DFT results

Formula	System	Method	Remark	Co 2p3/2 binding energy shift relative to the substrate peak [eV]
adsorbate-free Co(0001)	surface Co atom (bonded to 9 Co, and to C and O of the adsorbate; 0.1 Å above the adsorbate-free surface's top heavy atom) beside intact adsorbed MeCHO, adsorbate coverage of 1.19 per nm²	PBEsol ΔSCF on r2SCAN+rVV10 geometries	about the mean of a spin-split line	-0.03